Crystal & Symmetry & System & Method & Remark & Result & lab value \\
\hline
ordered Hf$_{0.6}$Ti$_{0.4}$N & Immm, #71 & - & DFT-PBE & - & calculated band gap 0.0 eV & - \\
CdZn4O5 & Cm & - & DFT-PBEsol & doubtful: the gap is so narrow that the bands may be inverted & mean electron effective mass 0.06 m_e & - \\
ordered Sn$_{0.5}$Ge$_{0.5}$O$_2$ & Cmmm, #65 & uniaxially strained by +0.5% along [100] & CHGNet 0.3.0 (machine-learned potential) & - & energy relative to the unstrained cell 0.266 meV/atom; uniaxial stress, positive in tension 1.444 GPa & - \\
β-Si$_3$N$_4$ & - & biaxially strained by +1% in the (10-10) plane & PET-OMat-S+D3(BJ) (machine-learned potential) & - & energy relative to the unstrained cell 3.039 meV/atom; mean in-plane stress, positive in tension 4.579 GPa & - \\
ordered KSn$_{0.5}$Ge$_{0.5}$Cl$_3$ & Pm, #6 & - & DFT-r2SCAN & - & lattice constant a 5.713 Å; lattice constant b 6.978 Å; lattice constant c 7.844 Å; density 2.664 g/cm³; mean distance to the nearest neighbour 2.583 Å; β of the conventional cell 106.0 ° & - \\
hcp Ni & - & - & DFT (LDA) & doubtful & mean Fermi velocity 2.169 10⁵ m/s & - \\
ordered InGa$_{0.5}$Al$_{0.5}$O$_3$ & R3, #146 & - & DFT-r2SCAN & doubtful & hole mass (harmonic mean over directions) 1.900 m_e & - \\
ordered NbMoGe$_{1.5}$Si$_{2.5}$ & Amm2, #38 & - & DFT-r2SCAN & - & calculated band gap 0.0 eV & - \\
ordered AlP$_{0.5}$As$_{0.5}$ & R3m, #160 & uniaxially strained by +1.5% along [11-20] & DFT-PBE & - & lattice constant a 3.972 Å; lattice constant c 19.41 Å; density 2.973 g/cm³; mean distance to the nearest neighbour 2.410 Å; shortest distance from P to its first shell of neighbours 2.387 Å; longest distance from P to its first shell of neighbours 2.427 Å & - \\
VSi & Cmmm, #65 & - & PBEsol+SOC & - & calculated band gap 0.0 eV & - \\
ordered Cd$_{0.5}$Zn$_{0.5}$Se$_{0.5}$S$_{0.5}$ & Pmm2, #25 & under biaxial strain of -3% in the (001) plane, other dimensions fixed & DFT-PBE & - & energy relative to the unstrained cell 18.80 meV/atom; mean in-plane stress, positive in tension -4.061 GPa & - \\
Cs3IBr2 & P-6m2 & - & HSE03 & - & calculated smallest direct gap 4.469 eV & - \\
GaSb & Immm & - & DFT-PBE & - & density 6.622 g/cm³; mean distance to the nearest neighbour 2.884 Å; lattice constant a 3.161 Å; lattice constant b 5.268 Å; lattice constant c 5.767 Å; shortest distance from Ga to another atom 2.884 Å & GaSb (F-43m): density = 5.62 g/cm³ (298 K) \\
tetragonal BaTiO$_3$ & P4mm, #99 & uniaxially strained by +1% along [100] & DFT-PBEsol & - & lowest optical phonon at the zone centre (negative if imaginary) -176.7 cm⁻¹ & - \\
AlOF & Pmmn, #59 & - & PBE+D3(BJ) & - & static dielectric constant 6 & - \\
In$_2$AlPAs$_2$ & I-4m2, #119 & - & PET-MAD-S 1.6 (machine-learned potential) & without LO-TO splitting & highest zone-center phonon frequency 361 cm-1 & - \\
AgCuSn2 & P3m1 & on the lattice of AgCuAl2 & DFT-PBEsol & - & mean distance to the nearest neighbour 2.559 Å; mean distance from the Sn site to its 12 nearest neighbours 2.841 Å & - \\
HgZn$_2$O$_3$ & R3, #146 & biaxially strained by +3.6% in the (0001) plane & DFT-PBEsol & - & energy relative to the unstrained cell 13.55 meV/atom; mean in-plane stress, positive in tension 4.508 GPa & - \\
Pb$_2$NbZrO$_6$ & P4/mmm, #123 & under biaxial strain of +2% in the (001) plane, other dimensions fixed & DFT-PBE & - & density of states within about 0.2 eV of the Fermi level 0.388 states/eV per atom; energy relative to the unstrained cell 12.95 meV/atom; mean in-plane stress, positive in tension 6.781 GPa & - \\
MoVN2 & P4/mmm & - & SevenNet-l3i5 (machine-learned potential) & - & formation energy -0.5 eV/atom & - \\
NaCl-type AlAs & - & - & DFT-PBEsol & - & bulk modulus 90 GPa & AlAs (zincblende, F-43m): bulk modulus = 77 GPa \\
cubic perovskite SrNbO3 & Pm-3m & - & DFT-PBE & - & density of states within about 0.2 eV of the Fermi level 0.250 states/eV per atom; shear modulus (Hill average) 84.87 GPa; Young's modulus (Hill average) 219.0 GPa; elastic constant C11 345.4 GPa; elastic constant C12 88.32 GPa; elastic constant C44 63.90 GPa & - \\
Hf2Ti2C3N & R3m & - & MACE-MPA-0 (machine-learned potential) & - & volume 11 Å³/atom & - \\
rutile VO$_2$ & P4$_2$/mnm, #136 & uniaxially strained by -1% along [001] & DFT-PBEsol & - & mean transverse strain 0.278 % & - \\